Compound & Case & Functional & Remark & Result \\
\hline
clean rhodium (111) surface & bis(ethylcyclopentadienyl)ruthenium adsorbed on a full inhibitor layer of (dimethylamino)trimethylsilane (bound by SiMe3(NMe2) → SiC5H14N* + ½ H2; 2.0 per nm²), less one molecule per cell,, lateral cell area 0.99 nm², under 10 Pa of gas & transition-state theory on rev-vdW-DF2//r2SCAN+rVV10 & not checked against measurements; crowded by its periodic images; its electronic state is in doubt; r2SCAN+rVV10's magnetism here may be an artefact; with estimated vibrations & log10 of the equilibrium fractional coverage by the intact molecule at 250 °C, ignoring reactions -6.0 \\
Si(100)-(2×1), with one H on each dimer atom, carrying the product of Mo(cht)(CO)3 → Mo(cht)(CO)2* + CO & H2 adsorbed, 1.18 nm² cell, gas at 10 Pa & transition-state theory on optB88-vdW//r2SCAN+rVV10 & not checked against measurements & log10 of the equilibrium fractional coverage by the intact molecule at 250 °C, ignoring reactions -7.1 \\
clean ruthenium (0001) surface & tris(tert-butoxy)(hydroxy)silane adsorbed on a full inhibitor layer of (dimethylamino)trimethylsilane (bound by SiMe3(NMe2) → SiC5H14N* + ½ H2; 1.9 per nm²), less one molecule per cell,, lateral cell area 1.57 nm², under 10 Pa of gas & transition-state theory on optB88-vdW//r2SCAN+rVV10 & not checked against measurements; with estimated vibrations & log10 of the equilibrium fractional coverage by the intact molecule at 250 °C, ignoring reactions -2.8 \\
clean TiN(100) & MoCl5 adsorbed on a full inhibitor layer of CF3C2H4SH (bound by CF3C2H4SH → C3H4SF3* + ½ H2; 5.6 per nm²), lateral cell area 1.78 nm², under 10 Pa of gas & transition-state theory on optB88-vdW//r2SCAN+rVV10 & not checked against measurements; with estimated vibrations & log10 of the equilibrium fractional coverage by the intact molecule at 400 °C, ignoring reactions -10.4 \\
a-SiO$_{2}$ with a surface OH coverage of 4.1 per nm² & (ethylcyclopentadienyl)(pyrrolyl)ruthenium adsorbed on a full inhibitor layer of (dimethylamino)trimethylsilane (bound by SiMe3(NMe2) + H* → SiC3H9* + C2H7N; 2.8 per nm²), less one molecule per cell,, lateral cell area 1.45 nm², under 10 Pa of gas & transition-state theory on optB88-vdW//r2SCAN+rVV10 & not checked against measurements; one patch of a glass that a learned potential made; the slab has a lower form; with estimated vibrations & log10 of the equilibrium fractional coverage by the intact molecule at 250 °C, ignoring reactions -5.6 \\
amorphous HfO2 with 6.7 OH per nm² & (cyclopentadienyl)trimethoxohafnium adsorbed on a full inhibitor layer of aniline (bound by aniline + OH* → C6H6N* + H2O; 4.2 per nm²), less one molecule per cell,, 1.19 nm² cell, gas at 10 Pa & transition-state theory on HSE06-D3(BJ)//r2SCAN+rVV10 & not checked against measurements; it binds more strongly between the inhibitors; one patch of a glass that a learned potential made; rates may be too high at low temperature; with estimated vibrations & log10 of the equilibrium fractional coverage by the intact molecule at 250 °C, ignoring reactions -5.0 \\
clean tungsten (110) surface & (cyclopentadienyl)tris(dimethylamido)hafnium adsorbed on a full inhibitor layer of hexanethiol (bound by HexSH → C6H13S* + ½ H2; 6.1 per nm²), lateral cell area 1.48 nm², under 10 Pa of gas & transition-state theory on rev-vdW-DF2//r2SCAN+rVV10 & not checked against measurements; with estimated vibrations & log10 of the equilibrium fractional coverage by the intact molecule at 250 °C, ignoring reactions -11.3 \\
clean c-TaN(100), distorted & acetylacetone (enol) adsorbed, lateral cell area 1.54 nm², under 10 Pa of gas & transition-state theory on rev-vdW-DF2//r2SCAN+rVV10 & not checked against measurements; a structure isn't fully relaxed; its electronic state is in doubt; the ideal slab's distortion is peculiar to this cell & log10 of the equilibrium fractional coverage by the intact molecule at 250 °C, ignoring reactions 0.0 \\
β-Si$_{3}$N$_{4}$(0001) with 6.0 × 10¹⁴ cm⁻² OH and 6.0 × 10¹⁴ cm⁻² NH & trimethoxy(propyl)silane adsorbed, lateral cell area 1.50 nm², under 10 Pa of gas & transition-state theory on optB88-vdW//r2SCAN+rVV10 & not checked against measurements; the slab has a lower form & log10 of the equilibrium fractional coverage by the intact molecule at 250 °C, ignoring reactions -4.4 \\
clean molybdenum (110) surface & MoO2Cl2 adsorbed on a full inhibitor layer of (dimethylamino)dimethyl(octyl)silane (bound by SiMe2(nOct)(NMe2) → SiC12H28N* + ½ H2; 2.6 per nm²), lateral cell area 1.54 nm², under 10 Pa of gas & transition-state theory on optB88-vdW//r2SCAN+rVV10 & not checked against measurements; the adsorbed precursor is ionized, so this holds only at about one per cell; with estimated vibrations & log10 of the equilibrium fractional coverage by the intact molecule at 400 °C, ignoring reactions -2.4 \\
bare Cu(111) & HfCl4 adsorbed on a full inhibitor layer of p-toluidine (bound by toluidine → C7H8N* + ½ H2; 4.0 per nm²), 1.48 nm² cell, gas at 10 Pa & transition-state theory on r2SCAN+rVV10 & not checked against measurements; with estimated vibrations & log10 of the equilibrium fractional coverage by the intact molecule at 250 °C, ignoring reactions -10.1 \\
H-capped germanium (100)-(2×1) surface, one H on each atom of the dimers & tetrakis(dimethylamido)hafnium adsorbed, lateral cell area 1.28 nm², under 10 Pa of gas & transition-state theory on rev-vdW-DF2//r2SCAN+rVV10 & not checked against measurements & log10 of the equilibrium fractional coverage by the intact molecule at 250 °C, ignoring reactions -10.1 \\
clean NiAl(110) & MoOCl4 adsorbed, lateral cell area 0.92 nm², under 10 Pa of gas & transition-state theory on r2SCAN+rVV10 & not checked against measurements & log10 of the equilibrium fractional coverage by the intact molecule at 250 °C, ignoring reactions 0.0 \\
clean cobalt (0001) surface & tricarbonyl(cycloheptatriene)molybdenum adsorbed, lateral cell area 0.84 nm², under 10 Pa of gas & transition-state theory on r2SCAN+rVV10 & - & log10 of the equilibrium fractional coverage by the intact molecule at 250 °C, ignoring reactions 0.0 \\
wurtzite-phase ZnO(0001) hydroxylated to a coverage of 5.6 bridge-bonded OH per nm² & bis(ethylcyclopentadienyl)ruthenium adsorbed, lateral cell area 1.08 nm², under 10 Pa of gas & transition-state theory on ωB97M-V//r2SCAN+rVV10 & not checked against measurements; the polar slab has an unscreened field & log10 of the equilibrium fractional coverage by the intact molecule at 250 °C, ignoring reactions -3.0 \\
amorphous TiO2 with 4.1 OH per nm² & Mo(C6H6)2 adsorbed, 1.46 nm² cell, gas at 10 Pa & transition-state theory on HSE06-D3(BJ)//r2SCAN+rVV10 & not checked against measurements; a structure isn't fully relaxed; an electron probably moves on adsorption; one patch of a glass that a learned potential made; the adsorbed molecule is an ion & log10 of the equilibrium fractional coverage by the intact molecule at 250 °C, ignoring reactions -1.5 \\
hydroxylated monoclinic ZrO2(-111), with 4.5 bridging OH per nm², carrying the product of O-H* + Ru(dmpd)2 → O-Ru(dmpd)* + Hdmpd & H2 adsorbed, lateral cell area 1.33 nm², under 10 Pa of gas & transition-state theory on r2SCAN+rVV10 & not checked against measurements; includes a rearrangement of the surface; the precursor's own reaction is doubtful & log10 of the equilibrium fractional coverage by the intact molecule at 250 °C, ignoring reactions -6.9 \\
clean CoSi$_{2}$(111) surface with Si-Co-Si trilayer termination & MoO2Cl2 adsorbed on a full inhibitor layer of aniline (bound by aniline → C6H6N* + H*; 3.6 per nm²), less one molecule per cell,, lateral cell area 1.10 nm², under 10 Pa of gas & transition-state theory on r2SCAN+rVV10 & not checked against measurements; with estimated vibrations & log10 of the equilibrium fractional coverage by the intact molecule at 400 °C, ignoring reactions 0.0 \\
clean (010) surface of orthorhombic NiSi (Pnma, b < a and b < c) & MoO2Cl2 adsorbed, lateral cell area 1.13 nm², under 10 Pa of gas & transition-state theory on optB88-vdW//r2SCAN+rVV10 & not checked against measurements; a structure isn't fully relaxed; includes a rearrangement of the surface; the adsorbed molecule has a nearly broken bond; the slab has a lower form & log10 of the equilibrium fractional coverage by the intact molecule at 250 °C, ignoring reactions 0.0 \\
disordered RuO2 layer on Ru(0001), with 3.8 OH per nm² (a model of ruthenium's native oxide) & H2 adsorbed on a full inhibitor layer of butanethiol (bound by BuSH + OH* → C4H9S* + H2O; 3.8 per nm²), 1.57 nm² cell, gas at 10 Pa & transition-state theory on optB88-vdW//r2SCAN+rVV10 & r2SCAN+rVV10 missed its lab check on layers' densities and losses; a structure isn't fully relaxed; its electronic state is in doubt; one patch of a glass that a learned potential made & log10 of the equilibrium fractional coverage by the intact molecule at 250 °C, ignoring reactions -9.5 \\
amorphous MoO$_{3}$ with 4.1 × 10¹⁴ OH/cm² (model of Mo native oxide) & tricarbonyl(trimethylenemethane)ruthenium adsorbed on a full inhibitor layer of pyridine (bound by pyridine → C5H4N* + H*; 2.0 per nm²), less one molecule per cell,, lateral cell area 1.46 nm², under 10 Pa of gas & transition-state theory on HSE06-D3(BJ)//r2SCAN+rVV10 & not checked against measurements; one patch of a glass that a learned potential made; with estimated vibrations & log10 of the equilibrium fractional coverage by the intact molecule at 250 °C, ignoring reactions -6.9 \\
amorphous Al2O3 with 7.2 OH per nm² & (cyclopentadienyl)indium adsorbed on a full inhibitor layer of aniline (bound by aniline + OH* → C6H6N* + H2O; 4.5 per nm²), 1.11 nm² cell, gas at 10 Pa & transition-state theory on ωB97M-V//r2SCAN+rVV10 & not checked against measurements; one patch of a glass that a learned potential made; the slab has a lower form; with estimated vibrations & log10 of the equilibrium fractional coverage by the intact molecule at 250 °C, ignoring reactions -9.0 \\
wurtzite CoO(0001) with 5.7 bridging OH per nm² (a model of cobalt's native oxide), carrying the product of MoOF4 → MoOF3* + F* & H2 adsorbed, lateral cell area 1.40 nm², under 10 Pa of gas & transition-state theory on rev-vdW-DF2//r2SCAN+rVV10 & not checked against measurements; the precursor's own reaction is doubtful; this method nearly closes the oxide's gap & log10 of the equilibrium fractional coverage by the intact molecule at 250 °C, ignoring reactions -7.7 \\
Si$_{0.5}$Ge$_{0.5}$(100) terminated with OH on the Si atom and H on the Ge atom of every dimer, on alternate sides of the row & tetrakis(dimethylamido)hafnium adsorbed on a full inhibitor layer of (dimethylamino)trimethylsilane (bound by SiMe3(NMe2) + H* → SiC3H9* + C2H7N; 3.3 per nm²), less one molecule per cell,, lateral cell area 1.22 nm², under 10 Pa of gas & transition-state theory on ωB97M-V//r2SCAN+rVV10 & not checked against measurements; one random arrangement of the alloy; with estimated vibrations & log10 of the equilibrium fractional coverage by the intact molecule at 250 °C, ignoring reactions -6.8 \\